r²SCAN with HSE06 band edges predicts that vanadium incorporated on the Pb sublattice in tetragonal PbTiO<sub>3</sub> (P4mm, no. 99) (using elemental reference phases for the atomic chemical potentials) (remark: not checked against measurements) has a formation energy with Fermi level in mid gap of -1.44 eV and a most stable charge with Fermi level in mid gap of 1 e. rev-vdW-DF2 with HSE06 band edges predicts that Ga incorporated on the Cd sublattice (Ga<sub>Cd</sub>) in cubic CdTe (using elemental reference phases for the atomic chemical potentials) (remark: not checked against measurements) has a formation energy with Fermi level in mid gap of 0.22 eV and a most stable charge with Fermi level in mid gap of 1 e. r²SCAN with HSE06 band edges predicts that Cu at an interstitial site (Cu<sub>i</sub>) in cubic indium aluminum arsenide (InAl<sub>3</sub>As<sub>4</sub>) (P-43m, no. 215) (chemically ordered alloy, elemental reservoirs (Δμ<sub>i</sub> = 0 for all species)) (remark: a lower state may be missing; not checked against measurements) has a formation energy with Fermi level in mid gap of 1.35 eV and a most stable charge with Fermi level in mid gap of 1 e. r²SCAN+rVV10 with HSE06 band edges predicts that Sr incorporated on the Mo sublattice (Sr<sub>Mo</sub>) in 2H-MoTe<sub>2</sub> (P6<sub>3</sub>/mmc, no. 194) (using elemental reference phases for the atomic chemical potentials) (remark: not checked against measurements) has a formation energy with Fermi level in mid gap of 1.62 eV and a most stable charge with Fermi level in mid gap of -1 e. HSE06 predicts that interstitial P in luzonite Ga3AlAs4 (P-43m) (an ordered alloy, with the pure elements as reservoirs) (remark: a lower state may be missing; not checked against measurements) has a formation energy with Fermi level in mid gap of 3.30 eV, a most stable charge with Fermi level in mid gap of 1 e, a formation energy with Fermi level at valence band top (charge +1) of 2.47 eV, a formation energy with Fermi level at valence band top (charge 0) of 3.32 eV and a formation energy with Fermi level at valence band top (charge -1) of 4.28 eV. rev-vdW-DF2 with HSE06 band edges predicts that Cu incorporated on the In sublattice (Cu<sub>In</sub>) in ZB InP (using elemental reference phases for the atomic chemical potentials) (remark: not checked against measurements) has a formation energy with Fermi level in mid gap of 1.37 eV and a most stable charge with Fermi level in mid gap of -1 e. HSE06 predicts that Be incorporated on the Zn sublattice (Be<sub>Zn</sub>) in tetragonal magnesium zinc selenide (MgZnSe<sub>2</sub>) (P-4m2, no. 115) (chemically ordered alloy, elemental reservoirs (Δμ<sub>i</sub> = 0 for all species)) (remark: not checked against measurements) has a formation energy with Fermi level in mid gap of 0.08 eV, a most stable charge with Fermi level in mid gap of 0.00 e and a formation energy with Fermi level at valence band top (charge 0) of 0.08 eV. rev-vdW-DF2 with HSE06 band edges gives Ta incorporated on the Zr sublattice (Ta<sub>Zr</sub>) in orthorhombic perovskite PbZrO<sub>3</sub> (Pbam, no. 55) (using elemental reference phases for the atomic chemical potentials) (remark: not checked against measurements) a formation energy with Fermi level in mid gap of 0.78 eV and a most stable charge with Fermi level in mid gap of 1 e. HSE06 predicts that Ti incorporated on the Al sublattice (Ti<sub>Al</sub>) in MgAl<sub>2</sub>O<sub>4</sub> spinel (Fd-3m, no. 227) (using elemental reference phases for the atomic chemical potentials) (remark: a hybrid suits this metal reservoir poorly; not checked against measurements) has a formation energy with Fermi level in mid gap of 0.20 eV, a most stable charge with Fermi level in mid gap of 1 e, a formation energy with Fermi level at valence band top (charge +1) of -3.39 eV, a formation energy with Fermi level at valence band top (charge 0) of 0.59 eV and a formation energy with Fermi level at valence band top (charge -1) of 6.78 eV. rev-vdW-DF2 with HSE06 band edges gives Ti at an interstitial site (Ti<sub>i</sub>) in cubic Sc<sub>2</sub>O<sub>3</sub> (using elemental reference phases for the atomic chemical potentials) (remark: a lower state may be missing; an unsure finite-size correction; not checked against measurements) a formation energy with Fermi level in mid gap of 0.75 eV and a most stable charge with Fermi level in mid gap of 3 e. HSE06 predicts that Ir substituting for Bi in BiSbTe3 (P2/m, no. 10) (ordered compound, μi set to the pure elements) (remark: an unsure finite-size correction; a hybrid suits this metal reservoir poorly; not checked against measurements) has a formation energy with Fermi level in mid gap of 0.19 eV, a most stable charge with Fermi level in mid gap of 0.00 e and a formation energy with Fermi level at valence band top (charge 0) of 0.19 eV. HSE06 predicts that Ca incorporated on the Ga sublattice (Ca<sub>Ga</sub>) in corundum-type Ga<sub>2</sub>O<sub>3</sub> (using elemental reference phases for the atomic chemical potentials) (remark: not checked against measurements) has a formation energy with Fermi level in mid gap of -0.15 eV, a most stable charge with Fermi level in mid gap of -1 e, a formation energy with Fermi level at valence band top (charge +2) of 0.01 eV, a formation energy with Fermi level at valence band top (charge +1) of 0.40 eV and a formation energy with Fermi level at valence band top (charge -1) of 2.17 eV. r²SCAN with HSE06 band edges gives Cu at an interstitial site (Cu<sub>i</sub>) in ferroelectric LiTaO<sub>3</sub> (using elemental reference phases for the atomic chemical potentials) (remark: a lower state may be missing; the guest may have taken a host atom's site; not checked against measurements) a formation energy with Fermi level in mid gap of 1.25 eV and a most stable charge with Fermi level in mid gap of 2 e. HSE06 gives Nb incorporated on the Al sublattice (Nb<sub>Al</sub>) in cubic indium aluminum arsenide (In<sub>3</sub>AlAs<sub>4</sub>) (P-43m, no. 215) (chemically ordered alloy, elemental reservoirs (Δμ<sub>i</sub> = 0 for all species)) (remark: a hybrid suits this metal reservoir poorly; not checked against measurements) a formation energy with Fermi level in mid gap of 1.78 eV, a most stable charge with Fermi level in mid gap of 0.00 e, a formation energy with Fermi level at valence band top (charge +2) of 1.09 eV, a formation energy with Fermi level at valence band top (charge +1) of 1.28 eV and a formation energy with Fermi level at valence band top (charge 0) of 1.78 eV. HSE06 predicts that Au at an interstitial site (Au<sub>i</sub>) in alpha-quartz GeO<sub>2</sub> (using elemental reference phases for the atomic chemical potentials) (remark: a lower state may be missing; not checked against measurements) has a formation energy with Fermi level in mid gap of 2.31 eV, a most stable charge with Fermi level in mid gap of 1 e, a formation energy with Fermi level at valence band top (charge +3) of -2.46 eV, a formation energy with Fermi level at valence band top (charge +2) of -1.80 eV, a formation energy with Fermi level at valence band top (charge +1) of -0.48 eV and a formation energy with Fermi level at valence band top (charge -1) of 8.62 eV. r²SCAN+rVV10 with HSE06 band edges predicts that interstitial Ag in GaAlSb2 (P-4m2) (an ordered alloy, with the pure elements as reservoirs) (remark: a lower state may be missing; not checked against measurements) has a formation energy with Fermi level in mid gap of 1.31 eV and a most stable charge with Fermi level in mid gap of 1 e.